Simulation summary

CuPt2Mo4Nb (P-4m2)
functional: AM05
density of states within about 0.4 eV of the Fermi level: 0.773 states/eV per atom

Ga6CuSr (P4/mmm), neutral point defect O(i), 32-atom cell
functional: DFT (PBEsol)
density of states within about 0.4 eV of the Fermi level: 0.237 states/eV per atom